Computed values

## beta-plumbous oxide, [010] axis strained uniaxially by +2%
r2SCAN+rVV10 results
onset of strong absorption (10 per μm): 2.975 eV
reflectance at 589 nm: 22.07 %
refractive index at 589 nm: 2.772
extinction coefficient at 589 nm: 0.000
refractive index at 193 nm: 1.937
extinction coefficient at 193 nm: 1.551
observed: unstrained PbO (massicot, Pbcm): refractive index = 2.51 (at 589 nm)

## Ru2As3P (space group Pm), +1.2% biaxial strain in the (001) plane
r2SCAN0 results
theoretical band gap: 1.7 eV